DFT results

compound & case & theory & remark & result \\
\hline
amorphous In-Ga-Zn oxide (In:Ga:Zn = 4:1:1) & O atom (bonded to 5 In; 2.71 Å from the defect) at interstitial H (charge -1; as H on metal; nearest metals Ga at 1.6 Å, In at 2.0 Å, In at 3.1 Å, In at 3.3 Å and In at 3.4 Å) & LAK on r2SCAN geometries & such values missed their lab check; a learned potential made the glass; usually not the lowest form at this charge; includes a lasting rearrangement of the glass & ¹⁷O C_Q 1.48 MHz \\
Ga-site Al with added F close to the a-HfO2/a-InGaZnO4 interface & within non-crystalline InGaZnO4, 2.9 Å from interface no. 1 & r²SCAN & one site in one model; not checked against measurements & binding energy of F relative to interstitial F at 5.0 Å into the amorphous InGaZnO4, positive for bound, E_F at the a-InGaZnO4 VBM 0.86 eV \\
hexagonal GeO2 & yttrium dopant on a germanium site complexed with an yttrium dopant on a germanium site, charge -1, spin 1/2, about C1 symmetry, nucleus: O with 2 Ge at 1.77 to 1.93 Å and 1 Y at 2.37 Å, part of the defect, 2.42 Å from the atom with the most spin & HSE06 & this charge is never the stable one; the sign means little, as η is near 1 & ¹⁷O quadrupole coupling constant -5.83 MHz; quadrupolar asymmetry parameter η_Q 0.93 \\
amorphous indium gallium oxide with an atomic In:Ga ratio of 2:1 & Ga atom (neighbours O at 1.87, 1.88, 1.89 and 1.89 Å; nearest metal In at 2.90 Å; 2.15 Å from the defect) at an O vacancy (charge +2; the missing O was bonded to 1 In and 2 Ga; nearest metals Ga at 2.1 Å, Ga at 2.2 Å, In at 2.3 Å, Ga at 3.2 Å and In at 3.5 Å) & r2SCAN ΔSCF & not checked against measurements; a learned potential made the glass; without the cell's charged background, about 0.2 eV higher per unit of positive charge & Ga 2p chemical shift in binding energy, referenced to the average of all Ga sites in the defect-free film 0.21 eV \\